DFT results

compound  space group  theory  result
calcium rhodium hydride Ca3Rh2H12  P-3m1, #164  r2SCAN  electrons per atom (filled shells, Rh 4d) 8.4; band centre from the valence band top (filled shells, Rh 4d) -1.49 eV; electrons per atom (filled shells, H 1s) 1.3; band centre from the valence band top (filled shells, H 1s) -2.28 eV
manganese tin bromide MnSn5Br12  C2/m, #12  r²SCAN+U+rVV10 shifted to the HSE06 gap  onset of direct absorption at 1 per μm 3.13 eV; theoretical onset above band gap 0.22 eV; onset of direct absorption at 10 per μm 3.65 eV; direct absorption at 589 nm 0.00 per μm; efficiency of an ideal solar cell 0.5 μm thick by direct absorption 3.3 %
CaLaCrMoO6  Pc  r²SCAN+U  hole mass (along b) 2.0 m_e; hole mass (at 2° from a) 2.3 m_e
Y3Ag3SbS8  R-3m, #166  r2SCAN  reflectance (450 nm) 27 %; reflectance (550 nm) 26 %; reflectance (633 nm) 23 %; reflectance (650 nm) 23 %
potassium beryllium tin fluoride K2BeSnF6  P1, #1  r2SCAN  hole mass (at 22° from [11−1]) 2.2 m_e; hole mass (at 19° from [111]) 5.9 m_e; hole mass (at 12° from b) 10 m_e
Ti2Mo3Si4  Pnma  r2SCAN  resistivity times mean free path along worst axis 32.6 ×10⁻¹⁶ Ω m²
C6H8AgN3O2  P21, #4  r²SCAN+rVV10  elastic constant (C11) 45.8 GPa; elastic constant (C12) 10.2 GPa; elastic constant (C13) 35.8 GPa; elastic constant (C22) 22.4 GPa; elastic constant (C23) 11.8 GPa; elastic constant (C33) 95.6 GPa
Mg-Au-Al compound MgAu3Al  Pmmm, #47  r2SCAN  volume 18 Å³ per atom